First-principles data

Crystal	Case	Method	Remark	Stable charge across the gap of 4H-SiC [e]
SiO<sub>2</sub>/4H-SiC(11-20) interface with one nearby Si atom replaced by C	4-coordinated site (all O) in amorphous SiO<sub>2</sub>, 4.8 Å away from interface 2	HSE06	one site in one model; shallow levels aren't counted	0.00